DFT results

We ran r²SCAN+rVV10 on the short-circuited Ag/o-HfO2/Ag heterostructure (polar Pca2_1 phase, all layers (111)-oriented) (t_FE = 6 cation layers, Ag (fcc) strained to the FE, abrupt interfaces, single domain, P referenced to Fm-3m fluorite) (remark: not checked against measurements) and found that its mean cation–anion relative polar displacement along the plane normal in the bulk is 0.17 Å.
We ran r²SCAN+rVV10 on a shorted capacitor of tetragonal (P4mm) PbZr0.5Ti0.5O3 (001) between LaO-ended LaNiO3(001) electrodes (17 cation planes thick, ending in (Zr,Ti)O2, ordered alloy, cubic perovskite LaNiO3 strained to fit the film, abrupt single-domain model) (remark: not checked against measurements) and found that its mean cation–anion relative polar displacement along the plane normal in the bulk is 0.42 Å.
We ran r²SCAN+rVV10 on ferroelectric orthorhombic (Pca2_1) Hf0.5Zr0.5O2(001) sandwiched between short-circuited Si-terminated CoSi2(001) electrodes (8 cation planes thick, ordered alloy, fluorite-type CoSi2 strained to fit the film, abrupt single-domain model, polarization counted from cubic fluorite, with 1/2 O added and 1/2 H added for each outermost cation at its top interface, polarized away from the top interface) (remark: not checked against measurements) and found that its mean cation–anion relative polar displacement along the plane normal in the bulk is 0.29 Å.
When a shorted capacitor of polar (Pca21) Hf0.5Zr0.5O2 (001) between HfN(110) electrodes (8 cation planes thick, ordered alloy, rock-salt HfN strained to fit the film, abrupt single-domain model, polarization counted from cubic fluorite) is calculated with r²SCAN+rVV10 (remark: not checked against measurements), the mean cation–anion relative polar displacement along the plane normal in the bulk is 0.29 Å.
When a wurtzite Al0.67Sc0.33N(0001) film sandwiched between two Mo(110) electrodes under short-circuit boundary conditions (8 cation planes thick, ordered alloy with zigzag chains of the rarer cation, bcc Mo strained to fit the film, abrupt single-domain model, with Pt in place of the metal of the electrode's first plane at its top interface, polarized toward the top interface) is calculated with r²SCAN+rVV10 (remark: not checked against measurements), the mean cation–anion relative polar displacement along the plane normal in the bulk is 0.50 Å.
When a shorted FeCAP made of (111)-oriented Pca21 ZrO2 and Co(0001) electrodes (hcp cobalt constrained to the film's in-plane cell, film 6 cationic layers thick, one domain, sharp interfaces, polarization defined against the cubic fluorite parent) is calculated with r²SCAN+rVV10 (remark: not checked against measurements), the mean cation–anion relative polar displacement along the plane normal in the bulk is 0.17 Å.